Calculated properties

According to HSE06 (partly with r2SCAN force constants) + T-matrix and Boltzmann transport, a Sn_C center in 3C-CSi (defect conc. 1E20/cm3, q = +2, 2 unpaired e⁻, excl. free-carrier scattering) (remark: the same calculation in r2SCAN missed its lab check on dopants that give free carriers; leaves out scattering by the defect's spin or reorientation; may not be converged in the phonon mesh; rough, as its electronic state depends on the k-points) has a lattice thermal conductivity at 300 K (with only the defect's mass change) of 198 W/(m K).